Simulation summary

Compound	Case	Functional	Remark	Hf 4f7/2 binding energy (referenced to the vacuum level of the adsorbate-free surface, calibrated to one measured line) [eV]
a-HfO2 (6.7 F/nm²)	surface Hf atom (bonded to 7 O, and to F of the adsorbate; 3.8 Å below the adsorbate-free surface's top heavy atom) beside intact adsorbed BF3, coverage 0.84 per nm²	r²SCAN ΔSCF on r²SCAN+rVV10 geometries	its lab check passed, but had no case like this; one small patch, and a learned potential made the glass; the surface is metastable, as it has a lower form; its calibration, in a metal, may not carry over; less sure for a transition metal in a compound	22.58